Simulation summary

DFT-PBEsol predicts that the SrAg₂Bi₂ (100) surface [#129] (4.7 Å thick film) has a work function of 3.5 eV.
r2SCAN+rVV10 gives the (11-20) surface of ScZrPSe [R3m] (3.7 Å film) a work function of 4.0 eV.
DFT-r2SCAN predicts that the YRhPdIn (110) surface [#216] (4.7 Å thick film) has a work function of 3.5 eV.
DFT-PBEsol gives the NaCuF₃ (100) surface [#62] (11.1 Å thick film) (remark: doubtful) a work function of 6.1 eV.
DFT-PBEsol predicts that the HfAu₅ (100) surface [#65] (13.0 Å thick film) has a work function of 4.9 eV.
DFT (LDA) predicts that the Zr₂TiVC₄ (112̄0) surface [#160] (7.9 Å thick film) has a work function of 3.9 eV.
DFT-r2SCAN gives a (100) film of La2Ru2Ga2C (about 13 Å thick (on the ordered crystal's own axes), with Al for the outermost Ga) a work function of 3.7 eV.
DFT-HSE06 predicts that the (100) surface of Ni6SnTe2 [I4mm] (5.6 Å film) has a work function of 4.6 eV.
DFT-PBEsol gives a film with its surfaces parallel to the (001) planes of ScZr₈ (about 9 Å thick, with yttrium in place of the outermost scandium) a work function of 3.8 eV.
DFT (LDA) predicts that the NiBiTe (112̄0) surface [#156] (16.0 Å thick film) has a work function of 4.8 eV.
r2SCAN+rVV10 gives the MgNbRuAl (110) surface [#216] (13.3 Å thick film) a work function of 4.3 eV.
DFT-PBEsol predicts that a (100) film of CaPd2InGa (about 9 Å thick (on the ordered crystal's own axes), with Si for the outermost Ga) has a work function of 3.9 eV.
r2SCAN+D3(BJ) gives the (10-10) surface of Mg3Y3CuGe2 [P-62m] (6.2 Å film) a work function of 3.1 eV.
vdW-DF-cx gives the AuAg (001) surface [#51] (15.0 Å thick film) a work function of 4.9 eV.
DFT-HSE06 gives the PtCu₃ (0001) surface [#194] (10.6 Å thick film) a work function of 5.0 eV.
optPBE-vdW predicts that the Ti₃Se₄ (010) surface [#12] (8.7 Å thick film) has a work function of 4.6 eV.